{"compound": "CaZn4Al2", "space_group": "I4/mmm", "system": "(101)-oriented surface, 8.2 Å film", "method": "optB88-vdW", "remark": "doubtful", "density of states within about 0.2 eV of the Fermi energy [states/eV per atom]": 0.421}
{"compound": "Ti4IrCu", "space_group": "P4/mmm", "system": "(110)-oriented surface, 4.2 Å film", "method": "DFT-LDA", "density of states within about 0.2 eV of the Fermi energy [states/eV per atom]": 1.718}
{"compound": "Ta2W", "system": "(110)-oriented film, about 9 Å thick ({611} on the underlying cubic axes), with Nb for the outermost W", "method": "WC", "density of states within about 0.2 eV of the Fermi energy [states/eV per atom]": 1.007}
{"compound": "HfZr2N", "space_group": "Immm", "method": "DFT-LDA", "density of states within about 0.2 eV of the Fermi energy [states/eV per atom]": 0.586, "avg. Fermi velocity v_F [10⁵ m/s]": 3.787}
{"compound": "MgLaCu2Ga2", "space_group": "P-3m1", "system": "(11-20)-oriented surface, 8.5 Å film", "method": "DFT (PBEsol)", "density of states within about 0.2 eV of the Fermi energy [states/eV per atom]": 0.746}
{"compound": "Pt2Ni3Al5", "space_group": "P4/mmm", "system": "(110)-oriented surface, 4.2 Å film", "method": "optPBE-vdW", "density of states within about 0.2 eV of the Fermi energy [states/eV per atom]": 0.611}
{"compound": "BaSrPtSi", "space_group": "R3m", "method": "r²SCAN+SOC", "density of states within about 0.2 eV of the Fermi energy [states/eV per atom]": 0.793, "avg. Fermi velocity v_F [10⁵ m/s]": 2.857}
{"compound": "Zr2Ni2Sn", "space_group": "P4_2/mnm", "system": "(100)-oriented surface, 14.0 Å film", "method": "HSE06 hybrid DFT", "density of states within about 0.2 eV of the Fermi energy [states/eV per atom]": 0.483}
{"compound": "Ca2RuRhO6", "space_group": "C2/m", "system": "(110)-oriented surface, 11.9 Å film", "method": "HSE06 hybrid DFT", "density of states within about 0.2 eV of the Fermi energy [states/eV per atom]": 0.099, "spin polarization near E_F [%]": -100, "maximum local spin moment [μ_B]": 1.309}
{"compound": "Mo2Cr", "space_group": "P-3m1", "system": "(0001)-oriented surface, 7.9 Å film", "method": "DFT-LDA", "density of states within about 0.2 eV of the Fermi energy [states/eV per atom]": 0.976}
{"compound": "Ti2Mo3Si3", "space_group": "Ibam", "system": "(010)-oriented surface, 9.7 Å film", "method": "DFT (PBEsol)", "density of states within about 0.2 eV of the Fermi energy [states/eV per atom]": 0.765}
{"compound": "TaPtCuZn", "space_group": "F-43m", "system": "(110)-oriented surface, 17.4 Å film", "method": "DFT-LDA", "density of states within about 0.2 eV of the Fermi energy [states/eV per atom]": 0.573}
{"compound": "Nb3WMo2", "space_group": "Cmmm", "system": "(100) surface, 4.5 Å film", "method": "r²SCAN+SOC", "density of states within about 0.2 eV of the Fermi energy [states/eV per atom]": 1.190}
{"compound": "CaRuRhC2", "space_group": "I-4m2", "system": "(100) surface, 14.8 Å film", "method": "rev-vdW-DF2", "density of states within about 0.2 eV of the Fermi energy [states/eV per atom]": 0.370}
{"compound": "Ba3TcO6", "space_group": "C2/m", "system": "(010)-oriented surface, 12.0 Å film", "method": "DFT (PBEsol)", "density of states within about 0.2 eV of the Fermi energy [states/eV per atom]": 0.771}
{"compound": "Ti3MoC4", "space_group": "R-3m", "system": "(11-20)-oriented surface, 4.6 Å film", "method": "DFT (PBEsol)", "density of states within about 0.2 eV of the Fermi energy [states/eV per atom]": 0.515}
{"compound": "BaAu2GaSi", "space_group": "P4/nmm", "system": "(100)-oriented surface, 4.5 Å film", "method": "DFT (PBEsol)", "remark": "doubtful", "density of states within about 0.2 eV of the Fermi energy [states/eV per atom]": 0.472}
{"compound": "RuIr5", "space_group": "P4/mmm", "system": "(110) surface, 3.8 Å film", "method": "r²SCAN+SOC", "density of states within about 0.2 eV of the Fermi energy [states/eV per atom]": 1.774}
{"compound": "Sr2YS3", "space_group": "P-3m1", "system": "(11-20)-oriented surface, 8.1 Å film", "method": "HISS", "density of states within about 0.2 eV of the Fermi energy [states/eV per atom]": 0.345}
{"compound": "V3Mo4", "space_group": "I4/mmm", "system": "(100)-oriented surface, 7.6 Å film", "method": "HSE06 hybrid DFT", "density of states within about 0.2 eV of the Fermi energy [states/eV per atom]": 0.638}
{"compound": "ordered Hf0.4Zr0.6C", "space_group": "C2/m", "system": "(100)-oriented surface, 14.2 Å film", "method": "HSE06 hybrid DFT", "density of states within about 0.2 eV of the Fermi energy [states/eV per atom]": 0.287}
{"compound": "Hf5MoFe4", "space_group": "P4/mmm", "method": "HSE06 hybrid DFT", "density of states within about 0.2 eV of the Fermi energy [states/eV per atom]": 0.357}
{"compound": "CrIr", "space_group": "P-6m2", "system": "(11-20) surface, 12.0 Å film", "method": "DFT-LDA", "density of states within about 0.2 eV of the Fermi energy [states/eV per atom]": 1.062}
{"compound": "YCoSn", "space_group": "Pnma", "system": "(100) surface, 10.8 Å film", "method": "DFT-LDA", "density of states within about 0.2 eV of the Fermi energy [states/eV per atom]": 0.788}